First-principles data

compound  symmetry  system  functional  CH3 adsorption energy (HSE06+D4) [eV]
Sc-Pd-Zn compound ScPdZn  Cmcm, No. 63  (130) surface plane  the study of adsorption in HSE06+D4 (starting from r²SCAN's structures)  0.06
Sc3CuAl3Si2 (scandium copper aluminum silicide)  P-62m, No. 189  (11-21) surface plane  the study of adsorption in HSE06+D4 (starting from r²SCAN's structures)  -0.34